Relaxed structures from a DFT study of Sn on Ga's site at the As core of the perfect 60° dislocation in GaAs (F-43m)

They can include metastable forms and reference structures, such as a clean host or a free molecule. Learned potentials proposed many of the starting structures, and made any amorphous part.

The defect in the dipole's cell (As288Ga287Sn, charge -1), relaxed in r2SCAN:
576
Lattice="18.9511 -19.7375 -0.8986 22.6495 19.7375 0.508 0 0 16.0337" pbc="T T T"
As 24.823 -0.431 -0.233
As 23.02 -3.709 0.005
Ga 18.352 -2.885 -0.001
Ga 25.327 -2.869 0.005
Ga 23.185 -6.172 0.137
As 16.116 -3.767 0.092
As 20.642 -16.861 0.207
Ga 23.017 -16.024 0.205
As 23.187 -13.559 0.232
As 25.606 -10.274 0.226
Ga 20.929 -9.454 0.219
As 20.877 -6.994 0.16
As 27.959 -6.918 0.201
Ga 16.273 -6.211 0.225
As 30.344 -3.435 0.178
Ga 16.122 -16.036 0.266
As 16.277 -13.581 0.325
Ga 25.549 -12.763 0.251
Ga 18.579 -12.744 0.264
As 18.625 -10.288 0.265
Ga 27.951 -9.433 0.268
Ga 30.302 -5.983 0.278
Ga 14.068 -9.488 0.386
As 14.013 -7.063 0.391
Ga 11.632 -3.067 0.42
As 11.784 -10.294 0.513
Ga 32.878 -2.738 0.499
As 11.025 -0.695 0.456
Ga 9.468 -6.389 0.624
As 7.155 -7.058 0.729
As 9.452 -4.006 0.747
As 40.43 -0.435 0.662
As 33.519 -0.318 0.727
Ga 35.921 0.442 0.68
As 36.466 2.867 0.835
Ga 5.158 -2.863 0.882
Ga 1.193 0.443 1.049
Ga 32.135 3.962 1.01
Ga 34.442 7.036 0.962
As 5.681 -0.443 1.078
Ga 8.083 0.338 1.083
As 8.802 2.742 1.136
As 32.13 6.354 1.065
As 29.898 3.111 1.161
Ga 29.811 10.272 1.169
Ga 11.323 3.477 1.308
As 11.311 6.017 1.253
Ga 13.653 6.933 1.339
Ga 27.562 7.075 1.252
As 13.659 9.45 1.279
As 27.519 9.494 1.266
Ga 25.327 13.588 1.347
Ga 25.453 3.741 1.412
As 18.412 6.156 1.415
As 25.314 6.187 1.357
Ga 20.718 6.985 1.41
As 20.672 9.445 1.382
Ga 16.005 10.276 1.355
Ga 22.975 10.282 1.357
As 23.026 12.738 1.385
As 16.066 12.761 1.358
Ga 18.424 13.559 1.402
As 25.495 16.039 1.425
As 16.267 2.844 1.48
As 23.216 2.86 1.508
Ga 18.574 3.694 1.501
As 18.625 16.022 1.461
Ga 20.994 16.866 1.471
As 14.508 -0.558 1.654
As 21.367 -0.441 1.749
Ga 16.73 0.408 1.681
Ga 23.624 0.42 1.731
As 28.275 -0.357 1.773
As 19.527 -3.719 2.024
Ga 21.804 -2.881 1.982
Ga 30.281 0.886 2.038
As 26.608 -3.654 2.051
Ga 14.946 -2.981 2.088
Ga 28.957 -2.764 2.117
Ga 19.533 -16.024 2.22
Ga 22.037 -12.734 2.238
As 22.093 -10.269 2.225
Ga 24.423 -9.452 2.221
As 17.425 -7.02 2.23
As 24.391 -6.977 2.156
Ga 19.703 -6.176 2.157
Ga 26.718 -6.132 2.181
As 17.201 -16.883 2.257
As 19.709 -13.566 2.26
Ga 15.179 -12.734 2.344
As 29.119 -10.311 2.292
Ga 17.484 -9.467 2.275
As 31.479 -6.884 2.312
As 15.199 -10.298 2.375
Ga 12.869 -6.279 2.414
As 12.748 -3.862 2.406
Ga 10.638 -9.53 2.542
Ga 33.856 -6.117 2.458
As 34.023 -3.638 2.507
As 10.612 -7.13 2.601
Ga 36.453 -2.863 2.573
As 36.982 -0.433 2.674
Ga 39.355 0.42 2.676
Ga 6.07 -6.213 2.759
Ga 8.45 -3.103 2.799
Ga 32.573 0.718 2.771
As 6.15 -3.781 2.86
Ga 35.46 3.781 2.86
As 35.539 6.206 2.944
As 2.265 -0.415 3.049
As 33.17 3.078 2.982
As 9.02 -0.731 3.105
Ga 4.635 0.441 3.086
As 5.196 2.865 3.105
Ga 7.638 3.624 3.142
Ga 30.995 7.111 3.094
Ga 28.766 3.905 3.181
As 7.757 6.114 3.16
As 28.716 6.314 3.239
Ga 10.133 6.904 3.24
As 30.964 9.513 3.15
As 12.675 2.719 3.318
Ga 12.489 10.329 3.264
Ga 26.393 10.306 3.287
As 26.422 12.741 3.334
As 26.601 2.914 3.421
Ga 14.995 3.648 3.441
As 14.882 6.128 3.364
As 21.887 6.16 3.419
Ga 17.211 6.971 3.406
Ga 24.165 7.007 3.366
As 17.183 9.445 3.367
As 24.113 9.456 3.353
Ga 19.511 10.266 3.387
As 19.573 12.73 3.403
Ga 21.899 13.566 3.4
Ga 24.427 16.89 3.446
Ga 13.131 0.26 3.478
As 19.775 2.858 3.529
Ga 22.05 3.704 3.498
As 22.096 16.023 3.465
As 17.915 -0.445 3.732
Ga 20.176 0.413 3.718
Ga 27.049 0.496 3.727
As 24.823 -0.431 3.776
As 23.019 -3.708 4.014
Ga 18.347 -2.883 4.006
Ga 25.326 -2.868 4.014
Ga 23.184 -6.171 4.145
As 16.113 -3.766 4.109
As 20.642 -16.861 4.216
Ga 23.017 -16.024 4.215
As 23.187 -13.559 4.241
As 25.606 -10.275 4.234
Ga 20.928 -9.454 4.227
As 20.877 -6.993 4.169
As 27.959 -6.917 4.209
Ga 16.272 -6.208 4.237
As 30.345 -3.435 4.187
Ga 16.122 -16.036 4.274
As 16.276 -13.581 4.334
Ga 25.55 -12.763 4.259
Ga 18.579 -12.743 4.272
As 18.624 -10.288 4.274
Ga 27.951 -9.432 4.277
Ga 30.302 -5.983 4.287
Ga 14.068 -9.487 4.395
As 14.013 -7.063 4.401
Ga 11.637 -3.023 4.43
As 11.117 -0.652 4.394
As 11.785 -10.294 4.522
Ga 32.879 -2.738 4.507
Ga 9.471 -6.377 4.633
As 7.16 -7.053 4.738
As 40.43 -0.435 4.672
As 33.519 -0.318 4.735
Ga 35.921 0.442 4.689
As 9.467 -3.993 4.757
As 36.466 2.867 4.843
Ga 5.163 -2.858 4.891
Ga 32.135 3.962 5.019
Ga 34.443 7.036 4.971
As 5.701 -0.442 5.086
Ga 8.118 0.339 5.092
Ga 1.194 0.442 5.059
As 8.815 2.745 5.144
As 32.13 6.354 5.074
As 29.898 3.112 5.17
Ga 29.813 10.276 5.178
Ga 11.349 3.462 5.287
As 11.314 6.01 5.259
Ga 13.65 6.932 5.345
Ga 27.563 7.077 5.261
As 13.659 9.45 5.287
As 27.521 9.497 5.275
Ga 25.453 3.742 5.421
As 18.409 6.153 5.423
As 25.316 6.188 5.366
Ga 20.716 6.984 5.418
As 20.671 9.444 5.391
Ga 16.004 10.276 5.363
Ga 22.975 10.282 5.366
As 23.027 12.738 5.394
As 16.066 12.761 5.366
Ga 18.424 13.559 5.41
Ga 25.328 13.589 5.356
As 25.499 16.04 5.434
As 16.259 2.839 5.482
As 23.217 2.86 5.517
Ga 18.563 3.69 5.508
As 18.625 16.022 5.47
Ga 20.994 16.866 5.481
As 14.45 -0.541 5.559
Ga 16.68 0.395 5.681
Ga 23.626 0.421 5.741
As 21.37 -0.441 5.76
As 28.276 -0.356 5.78
As 19.524 -3.717 6.032
Ga 21.802 -2.881 5.99
Ga 30.282 0.887 6.045
As 26.608 -3.653 6.059
Ga 14.93 -2.932 6.085
Ga 28.957 -2.764 6.126
Ga 19.532 -16.025 6.228
Ga 22.037 -12.734 6.246
As 22.093 -10.269 6.233
Ga 24.423 -9.451 6.228
As 17.425 -7.02 6.239
As 24.391 -6.977 6.164
Ga 19.702 -6.173 6.165
Ga 26.718 -6.131 6.189
As 17.2 -16.883 6.265
As 19.709 -13.566 6.268
As 29.119 -10.312 6.299
Ga 17.484 -9.466 6.284
As 31.479 -6.884 6.32
Ga 15.179 -12.734 6.353
As 15.199 -10.298 6.384
Ga 12.869 -6.269 6.422
As 12.748 -3.854 6.408
Ga 10.638 -9.526 6.55
Ga 33.856 -6.118 6.466
As 34.022 -3.638 6.516
As 10.613 -7.127 6.609
Ga 36.452 -2.863 6.581
As 36.981 -0.433 6.683
Ga 39.353 0.42 6.684
Ga 6.072 -6.209 6.767
Ga 8.457 -3.095 6.805
Ga 32.574 0.718 6.779
As 6.156 -3.777 6.868
Ga 35.461 3.781 6.869
As 33.17 3.078 6.991
As 35.539 6.206 6.953
As 9.043 -0.728 7.113
As 2.27 -0.415 7.056
Ga 4.644 0.438 7.089
As 5.199 2.864 7.113
Ga 7.642 3.624 7.144
Ga 30.995 7.112 7.102
Ga 28.767 3.906 7.19
As 7.757 6.114 7.167
As 28.716 6.315 7.248
Ga 10.135 6.902 7.24
As 30.965 9.515 7.159
As 12.671 2.714 7.319
Ga 12.488 10.329 7.271
Ga 26.394 10.307 7.295
As 26.424 12.743 7.342
Ga 13.14 0.249 7.43
As 26.601 2.914 7.43
Ga 14.989 3.644 7.441
As 14.88 6.126 7.37
As 21.886 6.16 7.426
Ga 17.209 6.97 7.413
Ga 24.165 7.007 7.374
As 17.182 9.444 7.375
As 24.114 9.457 7.362
Ga 19.51 10.265 7.395
As 19.573 12.73 7.411
Ga 21.9 13.566 7.408
As 19.771 2.858 7.535
Ga 22.047 3.704 7.506
As 22.097 16.024 7.473
Ga 24.429 16.891 7.454
As 17.901 -0.445 7.728
Ga 20.163 0.413 7.721
Ga 27.052 0.496 7.736
As 24.826 -0.431 7.784
As 23.02 -3.709 8.021
Ga 18.339 -2.879 8.013
Ga 25.327 -2.869 8.022
As 16.103 -3.756 8.102
As 20.642 -16.861 8.223
Ga 23.016 -16.025 8.219
As 23.187 -13.559 8.248
As 25.606 -10.274 8.242
Ga 20.929 -9.454 8.235
As 20.877 -6.993 8.176
As 27.959 -6.916 8.217
Ga 16.268 -6.199 8.24
Ga 23.185 -6.171 8.153
As 30.345 -3.434 8.194
Ga 16.122 -16.035 8.283
As 16.277 -13.581 8.342
Ga 25.549 -12.762 8.265
Ga 18.58 -12.744 8.28
As 18.626 -10.289 8.281
Ga 27.95 -9.431 8.283
Ga 30.302 -5.982 8.295
Ga 14.068 -9.484 8.403
As 14.012 -7.06 8.407
Ga 11.642 -3.018 8.432
As 11.139 -0.643 8.401
As 11.785 -10.293 8.53
Ga 32.878 -2.737 8.516
Ga 9.473 -6.373 8.64
As 7.161 -7.051 8.746
As 40.43 -0.436 8.679
As 33.519 -0.318 8.744
Ga 35.921 0.442 8.697
As 9.47 -3.989 8.765
Ga 5.166 -2.857 8.898
As 36.466 2.867 8.852
Ga 32.136 3.962 9.027
Ga 34.443 7.037 8.979
As 5.708 -0.441 9.094
Ga 8.127 0.339 9.091
Ga 1.194 0.442 9.065
As 32.13 6.354 9.082
As 8.814 2.748 9.151
As 29.899 3.111 9.178
Ga 29.814 10.278 9.185
Ga 11.344 3.47 9.276
As 11.312 6.014 9.264
Ga 13.65 6.932 9.349
Ga 27.563 7.078 9.269
As 13.659 9.45 9.295
As 27.522 9.498 9.283
Ga 25.453 3.742 9.429
As 18.409 6.153 9.43
As 25.315 6.188 9.374
Ga 20.715 6.983 9.426
As 20.671 9.444 9.399
Ga 16.003 10.275 9.371
Ga 22.975 10.282 9.374
As 23.028 12.738 9.402
As 16.066 12.761 9.375
Ga 18.424 13.559 9.418
Ga 25.329 13.59 9.363
As 25.501 16.041 9.442
As 14.451 -0.546 9.54
As 16.257 2.839 9.486
As 23.216 2.86 9.524
Ga 18.562 3.689 9.515
As 18.624 16.022 9.477
Ga 20.993 16.866 9.488
Ga 16.679 0.395 9.683
Ga 23.626 0.42 9.746
As 21.37 -0.442 9.76
As 28.276 -0.357 9.79
As 19.524 -3.718 10.036
Ga 21.802 -2.882 9.997
As 26.609 -3.654 10.068
Ga 14.932 -2.933 10.087
Ga 28.957 -2.764 10.134
Ga 30.282 0.886 10.055
Ga 19.533 -16.024 10.236
As 22.093 -10.269 10.241
Ga 24.423 -9.452 10.237
As 17.425 -7.021 10.239
As 24.391 -6.977 10.173
Ga 19.703 -6.174 10.172
Ga 26.718 -6.132 10.197
As 17.201 -16.883 10.273
As 19.709 -13.566 10.277
Ga 22.037 -12.734 10.254
As 29.118 -10.308 10.305
Ga 17.484 -9.468 10.29
As 31.479 -6.883 10.328
Ga 15.179 -12.733 10.362
As 15.199 -10.297 10.392
Ga 12.869 -6.27 10.43
As 12.75 -3.855 10.414
Ga 33.856 -6.117 10.474
As 34.023 -3.637 10.524
Ga 10.639 -9.526 10.557
As 10.614 -7.127 10.616
Ga 36.453 -2.862 10.589
As 36.981 -0.433 10.691
Ga 39.354 0.42 10.692
Ga 6.072 -6.209 10.775
Ga 8.458 -3.097 10.812
Ga 32.574 0.718 10.788
As 6.157 -3.777 10.876
Ga 35.461 3.781 10.877
As 33.17 3.078 10.999
As 35.539 6.206 10.961
As 9.041 -0.727 11.122
As 2.268 -0.415 11.063
Ga 4.64 0.438 11.091
As 5.195 2.864 11.119
Ga 7.635 3.628 11.146
Ga 30.995 7.112 11.11
Ga 28.766 3.905 11.197
As 7.756 6.116 11.174
Ga 10.131 6.908 11.243
As 30.965 9.515 11.166
As 12.664 2.728 11.313
As 28.716 6.315 11.256
Ga 12.489 10.33 11.278
Ga 26.394 10.307 11.303
Ga 13.091 0.264 11.359
As 26.601 2.914 11.438
Ga 14.991 3.645 11.444
As 14.88 6.126 11.377
As 21.886 6.16 11.434
Ga 17.21 6.969 11.421
Ga 24.165 7.007 11.382
As 17.182 9.444 11.383
As 24.114 9.457 11.37
Ga 19.51 10.265 11.403
As 19.572 12.729 11.419
As 26.425 12.743 11.351
Ga 21.899 13.566 11.416
As 19.773 2.857 11.542
Ga 22.048 3.704 11.514
As 22.096 16.023 11.481
Ga 24.427 16.89 11.46
As 17.915 -0.449 11.725
Ga 20.175 0.412 11.725
Ga 27.05 0.496 11.744
As 24.823 -0.431 11.792
As 23.019 -3.709 12.029
Ga 18.347 -2.884 12.02
Ga 25.326 -2.869 12.03
As 16.113 -3.772 12.099
As 20.642 -16.861 12.232
Ga 23.017 -16.024 12.228
Ga 20.928 -9.454 12.244
As 20.877 -6.993 12.184
As 27.959 -6.918 12.226
Ga 16.274 -6.213 12.245
Ga 23.185 -6.171 12.161
As 30.345 -3.435 12.203
Ga 16.122 -16.036 12.291
As 23.187 -13.559 12.257
Ga 25.549 -12.762 12.273
Ga 18.579 -12.743 12.289
As 18.625 -10.288 12.289
As 25.606 -10.274 12.251
Ga 27.951 -9.433 12.293
Ga 30.302 -5.983 12.304
As 16.277 -13.581 12.35
Ga 14.067 -9.486 12.412
As 14.012 -7.061 12.416
Ga 11.643 -3.021 12.434
As 11.139 -0.643 12.408
As 11.785 -10.294 12.538
Ga 32.879 -2.738 12.524
Ga 9.473 -6.375 12.647
As 40.43 -0.435 12.687
Ga 35.922 0.441 12.705
As 7.161 -7.052 12.754
As 9.472 -3.991 12.772
As 33.519 -0.318 12.752
Ga 5.16 -2.861 12.904
As 36.466 2.867 12.86
Ga 32.135 3.962 13.036
Ga 34.443 7.036 12.987
As 5.695 -0.443 13.101
Ga 8.104 0.342 13.085
Ga 1.193 0.443 13.072
As 32.13 6.354 13.09
As 8.798 2.747 13.157
As 29.898 3.112 13.187
Ga 29.814 10.277 13.193
Ga 11.311 3.482 13.254
As 11.311 6.023 13.268
Ga 27.563 7.077 13.277
As 13.66 9.452 13.303
As 27.522 9.497 13.291
As 14.516 -0.607 13.432
Ga 25.453 3.742 13.437
As 18.409 6.151 13.438
As 25.315 6.188 13.382
Ga 13.653 6.936 13.355
Ga 20.716 6.982 13.434
As 20.671 9.443 13.407
Ga 16.005 10.277 13.379
Ga 22.974 10.281 13.382
As 23.026 12.737 13.41
As 16.066 12.762 13.383
Ga 18.424 13.56 13.426
Ga 25.327 13.588 13.371
As 25.497 16.039 13.449
As 16.259 2.833 13.492
As 23.216 2.86 13.532
Ga 18.567 3.687 13.523
As 18.625 16.022 13.486
Ga 20.994 16.866 13.496
Ga 16.719 0.394 13.688
As 21.368 -0.442 13.772
As 28.275 -0.356 13.798
Ga 23.625 0.42 13.756
As 19.526 -3.719 14.046
Ga 21.804 -2.882 14.006
As 26.608 -3.654 14.076
Ga 14.954 -2.982 14.098
Ga 28.957 -2.764 14.142
Ga 30.281 0.886 14.062
Ga 19.533 -16.024 14.245
As 22.093 -10.269 14.25
Ga 24.423 -9.452 14.246
As 24.391 -6.977 14.181
Ga 19.704 -6.175 14.181
Ga 26.718 -6.132 14.206
As 17.201 -16.883 14.282
As 19.709 -13.566 14.285
Ga 22.037 -12.734 14.263
As 29.119 -10.313 14.316
Ga 17.485 -9.467 14.3
As 17.425 -7.02 14.252
As 31.479 -6.884 14.337
Ga 15.179 -12.734 14.37
As 15.199 -10.298 14.4
Ga 12.869 -6.274 14.44
As 12.749 -3.854 14.42
Ga 33.856 -6.118 14.483
As 34.023 -3.638 14.533
Ga 10.639 -9.529 14.566
As 10.612 -7.129 14.624
Ga 36.453 -2.863 14.598
As 36.982 -0.433 14.7
Ga 39.354 0.42 14.7
Ga 6.068 -6.216 14.783
Ga 8.444 -3.115 14.816
Ga 32.573 0.718 14.796
As 6.144 -3.785 14.884
Ga 35.461 3.781 14.885
As 33.17 3.078 15.007
As 35.539 6.206 14.969
As 8.99 -0.738 15.126
As 2.265 -0.414 15.071
Ga 4.635 0.441 15.101
As 5.196 2.865 15.129
Ga 30.995 7.111 15.119
Ga 7.636 3.628 15.163
Ga 28.766 3.905 15.206
As 7.755 6.116 15.184
As 30.964 9.514 15.175
As 12.663 2.846 15.33
As 28.716 6.314 15.264
Ga 10.132 6.901 15.258
Ga 12.489 10.328 15.288
Ga 26.392 10.304 15.311
As 26.601 2.913 15.446
As 14.888 6.143 15.387
As 21.886 6.159 15.443
Ga 17.219 6.978 15.43
Ga 24.165 7.006 15.391
As 17.185 9.45 15.392
As 24.112 9.455 15.378
Ga 19.513 10.268 15.412
As 19.574 12.732 15.427
As 26.42 12.74 15.359
Ga 21.9 13.567 15.425
Sn 13.171 0.245 15.462
Ga 15.039 3.672 15.464
Ga 22.049 3.704 15.522
As 22.096 16.024 15.489
Ga 24.427 16.89 15.469
As 19.773 2.858 15.551
As 17.909 -0.449 15.746
Ga 20.172 0.413 15.738
Ga 27.05 0.496 15.753
